DFT results

crystal	space group	system	method	result
ZnBe4Te5	C2	-	r²SCAN+rVV10	volume 23 Å³ per atom
Co-Sn-Bi compound CoSn2Bi3	P4bm	non-spin-polarized	r²SCAN+rVV10	formation energy 0.1 eV per atom
SrAuP (strontium gold phosphide)	P6_3/mmc	(11-23) surface	DFT-r2SCAN	surface energy 0.8 J/m²
CaMnO2	I-42d	-	DFT-r2SCAN	largest atomic moment 3.85 μB; magnetisation 0.00 T; lead of parallel spins over the best other order -158 meV per magnetic atom